Calculated properties

With PBEsol, we obtain for sulfur-site bromine (Br_{S}) (next to 1 Cd and 3 Mg) in MgCdS₂ (space group R3m, #160) (on 1 of 14 sublattice sites) a substitutional energy of 1.23 eV.
With PBE, we obtain for barium on a lattice site (Ba_{Sr}) in fcc strontium (on 1 of 27 sublattice sites) (remark: doubtful) a substitutional energy of 0.15 eV.